Computed values

* scandium gallium oxide (ScGaO$_{3}$) [No. 12], (100) surface plane: DFT (r2SCAN) surface energy 0.68 J/m2
* titanium tin oxide (Ti$_{3}$Sn$_{7}$O$_{20}$) [No. 65], (100) surface plane: DFT (r2SCAN) surface energy 1.06 J/m2
* Fe$_{8}$Co intermetallic [No. 139], (100) surface plane, slab: large: RPBE adsorption energy of O by RPBE -0.714 eV
* LiRu3Al4 [Pmmm]: DFT (r2SCAN) density 6.46 g/cm³, energy above competing phases 23 meV/atom, cohesive energy 5.00 eV/atom, states at Fermi level 0.33 per eV per atom
* CaGe3 [I4/mmm]: r²SCAN+rVV10 shear modulus 37 GPa, Young's modulus 91 GPa
* Zn4BeS5 [I-4]: r²SCAN+rVV10 magnetic moment 0.00 μB/atom
* sodium nickel oxide (Na$_{4}$Ni$_{5}$O$_{10}$) [No. 2], (10$\bar{3}$) surface plane: r²SCAN+U surface energy 0.73 J/m2
* barium technetium oxide (Ba$_{3}$TcO$_{6}$) [No. 12]: DFT (r2SCAN) (remark: the magnetic order is undecided) magnetic moment 0.00 μB/atom
* Al$_{2}$ZnGeN$_{4}$ [No. 31]: DFT (r2SCAN) density 4.73 g/cm³, energy above competing phases -3 meV/atom, cohesive energy 4.94 eV/atom
* half-Heusler yttrium platinum bismuth: r²SCAN+rVV10 shear modulus 48 GPa, Young's modulus 124 GPa
* Cu$_{3}$SbSe$_{4}$ [No. 121], (001) surface plane: DFT (r2SCAN) (remark: on (001), O next to Cu, H to Se) barrier to splitting gaseous H2O in r2SCAN 1.46 eV, barrier to splitting adsorbed H2O in r2SCAN 1.86 eV, transition-state energy for splitting H2O in r2SCAN 1.462 eV, energy of H2O's fragments side by side in r2SCAN 1.42 eV
* Cu2ZnSiTe2S2 [C2], (30-1) surface: DFT (r2SCAN) surface energy 0.42 J/m2
* cesium silver bismuth fluoride (Cs$_{2}$AgBiF$_{6}$) [No. 225]: optB86b-vdW density 5.62 g/cm³, energy above competing phases 20 meV/atom
* mercury beryllium telluride (Hg$_{3}$BeTe$_{4}$) [No. 121]: G0W0 from r²SCAN (with r²SCAN's spin-orbit coupling added) calculated least direct gap by G0W0 with spin-orbit coupling 0.65 eV, calculated excess of the least direct gap over the band gap by G0W0 with spin-orbit coupling 0.00 eV
* Hf$_{32}$C$_{16}$N [No. 166], no spin: DFT (r2SCAN) density 12.55 g/cm³, cohesive energy 7.55 eV/atom, states at Fermi level 0.497 per eV per atom
* Ba2BiTaO6 [R-3]: r²SCAN+rVV10 formation energy -2.84 eV/atom
* rubidium cadmium chloride (RbCd$_{2}$Cl$_{5}$) [No. 63]: r²SCAN+rVV10 bulk modulus 28 GPa
* lead indium tin telluride (Pb$_{11}$InSn$_{4}$Te$_{16}$) [No. 8]: HSEsol magnetic moment 0.00 μB/atom
* Bi2Os2O7 [Fd-3m]: DFT (r2SCAN) formation energy -1.14 eV/atom
* YHfAs2 [R-3m]: DFT (r2SCAN) volume 21.9 Å³/atom
* alpha-titanium [No. 194]: DFT (r2SCAN) mean surface energy of the equilibrium shape 2.132 J/m², share of the equilibrium shape on its main form of face 28 %, flatness of the equilibrium shape 1, elongation of the equilibrium shape 1.06, sphericity of the equilibrium shape 0.97, formation energy of a 5 nm particle 0.301 eV per atom [experiment: mean surface energy = 1.7 J/m²]
* hafnium tungstate (HfW$_{2}$O$_{8}$) [No. 15], (001) surface plane: DFT (r2SCAN) surface energy 0.69 J/m2
* platinum germanide (Pt$_{5}$Ge) [No. 12], interstitial B atom (B$_{i}$): DFT (r2SCAN) binding energy of one added B atom 0.31 eV, volume that one added B atom takes up 9.8 Å³, change of the cell's net moment with one B atom added 0.00 μB
* Fe5Pd7 [P4/mmm]: DFT (r2SCAN) formation energy -0.13 eV/atom